## Cd2TeSe (P-4m2)
OFR2 results
energy relative to the composition-weighted average of CdTe and CdSe in their F4̄3m forms: 13.14 meV/atom